r2SCAN run on BeSi12N16 in P1 finished: mean atomic volume = 10.1 Å³ per atom
r2SCAN run on CrNa₆O₈ in P31m, No. 157 finished: mean atomic volume = 12.7 Å³ per atom
r2SCANh run on Cd₈Cu₁₅InS₂₄Si₈Te₈ in P1, No. 1 finished: mean atomic volume = 21.4 Å³ per atom
r2SCAN run on O₄RuSr in I4₁/a, No. 88 finished: mean atomic volume = 14.6 Å³ per atom
r2SCAN+rVV10 run on BeHgTe₄Zn₂ in P-42m, No. 111 finished: mean atomic volume = 28.1 Å³ per atom
PBE0 run on double perovskite O₆ScSr₂Ta in P2₁/c, No. 14 finished: mean atomic volume = 13.1 Å³ per atom
r2SCAN run on InNa₂ScSe₄ in P2/m, No. 10 finished: mean atomic volume = 23.5 Å³ per atom
r2SCAN run on KBa7Sr7Gd(O2)16 in P1 finished: mean atomic volume = 15.5 Å³ per atom
r2SCANh run on Ge₁₅IrO₄₈SbSn₇ in P1, No. 1 finished: mean atomic volume = 13.2 Å³ per atom
r2SCAN run on Ga₂MgNi in Cmcm, No. 63 finished: mean atomic volume = 15.2 Å³ per atom
r2SCAN run on Nb2B in I4/mcm finished: mean atomic volume = 13.7 Å³ per atom
vdW-DF-cx run on F₃O₃SbSe in P3, No. 143 finished: mean atomic volume = 13.9 Å³ per atom